r²SCAN+rVV10 predicts that Mn12As3PTe6 in Cm has a bulk modulus of 33 GPa.
r²SCAN predicts that HfFe4Ge2 in P42/mnm has a net moment of 1.37 μB/atom.
r²SCAN+rVV10 predicts that In1 Pt1 Rh1 Sb1 in Pmma, No. 51 has a volume of 19.5 Å³/atom.
r²SCAN+rVV10 gives Mn3 P3 Sc1 in Cm, No. 8 an energy of formation of -0.82 eV/atom.